Compound  Symmetry  Case  measured  Method  Result
AuInMg  P-62m  -  -  r²SCAN+rVV10  density 9.35 g/cm³; energy above competing phases 30 meV/atom; cohesive energy 3.16 eV/atom; states at Fermi level 0.28 per eV per atom
Ag2In2TeS3  C2  -  -  r²SCAN+rVV10  density 5.29 g/cm³; energy above competing phases 43 meV/atom; cohesive energy 3.40 eV/atom
IrNi<sub>2</sub>  Cmcm  -  -  DFT (r2SCAN)  density 14.39 g/cm³; energy above competing phases 47 meV/atom; cohesive energy 5.44 eV/atom; states at Fermi level 1.28 per eV per atom
Cu<sub>3</sub>SeTe<sub>2</sub>  Imm2  -  -  r²SCAN+rVV10  density 6.37 g/cm³; energy above competing phases 31 meV/atom; cohesive energy 3.43 eV/atom; states at Fermi level 0.68 per eV per atom
AlB2-type B<sub>2</sub>Zr  P6/mmm  without spin polarization  B2Zr (P6/mmm): density 6.08 g/cm³, cohesive energy 484.15 kcal/mol (derived from the formation enthalpy)  DFT (r2SCAN)  density 6.07 g/cm³; cohesive energy 7.07 eV/atom; states at Fermi level 0.092 per eV per atom
HfOZr<sub>2</sub>  Pnna  -  -  DFT (r2SCAN)  density 8.80 g/cm³; energy above competing phases 19 meV/atom; cohesive energy 6.64 eV/atom; states at Fermi level 0.43 per eV per atom
AgCu<sub>4</sub>Sc  F-43m  -  -  DFT (r2SCAN)  density 8.13 g/cm³; energy above competing phases -44 meV/atom; cohesive energy 3.95 eV/atom; states at Fermi level 0.59 per eV per atom
beta-FeNaO<sub>2</sub>  -  -  density 3.36 g/cm³ (β, orthorhombic, calculated from X-ray cell)  r²SCAN+U  density 3.39 g/cm³; energy above competing phases -52 meV/atom
MgSc2S4  Fd-3m  -  -  r²SCAN+rVV10  density 2.69 g/cm³; energy above competing phases -6 meV/atom; cohesive energy 5.28 eV/atom
RhSn2  I4/mcm  -  RhSn2 (CoGe2 type): density 9.39 g/cm³ (low-temperature form)  r²SCAN+rVV10  density 9.68 g/cm³; energy above competing phases 38 meV/atom; cohesive energy 4.65 eV/atom; states at Fermi level 0.39 per eV per atom
ordered TiGe<sub>0.5</sub>Si<sub>1.5</sub>  C222<sub>1</sub>  -  -  DFT (LDA)  density 5.03 g/cm³; energy above competing phases 21 meV/atom; states at Fermi level 0.37 per eV per atom
Pt6InSn  Fm-3m  -  -  DFT (r2SCAN)  density 17.97 g/cm³; energy above competing phases -2 meV/atom; cohesive energy 5.39 eV/atom; states at Fermi level 0.55 per eV per atom
Ag<sub>3</sub>Ca<sub>3</sub>F<sub>18</sub>La<sub>2</sub>Sc  P3  -  -  PBE0  density 5.11 g/cm³; energy above competing phases 30 meV/atom
Co<sub>2</sub>CrTi<sub>3</sub>  P-3m1  -  -  DFT (r2SCAN)  density 6.45 g/cm³; energy above competing phases 73 meV/atom; cohesive energy 4.70 eV/atom; states at Fermi level 0.86 per eV per atom
BiSe2  P21/c  no spin  -  DFT (r2SCAN)  density 7.27 g/cm³; cohesive energy 2.73 eV/atom
GaSbTe<sub>2</sub>  R3m  -  -  r²SCAN+rVV10  density 5.96 g/cm³; energy above competing phases 199 meV/atom; cohesive energy 2.78 eV/atom; states at Fermi level 0.01 per eV per atom
Nd<sub>2</sub>O<sub>7</sub>Tc<sub>2</sub>  Fd-3m  -  -  DFT (r2SCAN)  density 6.94 g/cm³; energy above competing phases -55 meV/atom
Ga<sub>6</sub>Gd  P4/nbm  -  -  DFT (r2SCAN)  density 7.17 g/cm³; energy above competing phases -17 meV/atom; cohesive energy 3.35 eV/atom; states at Fermi level 0.14 per eV per atom
Bi<sub>7</sub>Ni<sub>8</sub>WY<sub>8</sub>  F-43m  -  -  DFT (r2SCAN)  density 8.73 g/cm³; energy above competing phases 176 meV/atom; cohesive energy 4.49 eV/atom
DyCd  Pm-3m  -  -  DFT (r2SCAN)  density 8.87 g/cm³; energy above competing phases -55 meV/atom; states at Fermi level 0.93 per eV per atom
SeSi<sub>2</sub>  Cmcm  -  -  r²SCAN+rVV10  density 3.27 g/cm³; energy above competing phases 53 meV/atom; cohesive energy 4.31 eV/atom
BaSr4O5  C2/m  -  -  r²SCAN+rVV10  density 5.31 g/cm³; energy above competing phases 17 meV/atom; cohesive energy 5.41 eV/atom
TiTaN  P3m1  -  -  r²SCAN+rVV10  density 10.58 g/cm³; energy above competing phases 45 meV/atom; cohesive energy 7.30 eV/atom; states at Fermi level 0.25 per eV per atom
MgTi4N5  C2/m  -  -  r²SCAN+rVV10  density 5.01 g/cm³; energy above competing phases 4 meV/atom; cohesive energy 6.42 eV/atom; states at Fermi level 0.36 per eV per atom
BaIn<sub>2</sub>Ir  Cmcm  -  -  DFT (r2SCAN)  density 8.82 g/cm³; energy above competing phases -5 meV/atom; cohesive energy 3.99 eV/atom; states at Fermi level 0.48 per eV per atom
stannite-type CuInSe<sub>4</sub>Zn<sub>2</sub>  -  -  -  r²SCAN+rVV10  density 5.56 g/cm³; energy above competing phases 5 meV/atom; cohesive energy 3.28 eV/atom
Hg<sub>2</sub>Zr  I4/mmm  -  -  DFT (r2SCAN)  density 12.76 g/cm³; energy above competing phases 11 meV/atom; cohesive energy 2.36 eV/atom; states at Fermi level 0.54 per eV per atom
NbSe<sub>2</sub>  Pmmn  -  NbSe2 (P63/mmc): density 6.3 g/cm³  r²SCAN+rVV10  density 6.28 g/cm³; energy above competing phases 17 meV/atom; cohesive energy 5.05 eV/atom; states at Fermi level 0.33 per eV per atom
AgO<sub>8</sub>W<sub>2</sub>Y  C2/m  -  -  r²SCAN+rVV10  density 7.65 g/cm³; energy above competing phases -40 meV/atom; cohesive energy 6.43 eV/atom
Heusler ScPd2Sn  Fm-3m  -  -  DFT (r2SCAN)  density 8.94 g/cm³; energy above competing phases -36 meV/atom; cohesive energy 4.76 eV/atom; states at Fermi level 0.42 per eV per atom
AgAs<sub>2</sub>Se<sub>6</sub>V  P1  -  -  r²SCAN+rVV10  density 5.31 g/cm³; energy above competing phases 75 meV/atom; cohesive energy 3.31 eV/atom
K2MoF5  C2/c  -  -  r²SCAN+rVV10  density 3.28 g/cm³; energy above competing phases 22 meV/atom; cohesive energy 4.42 eV/atom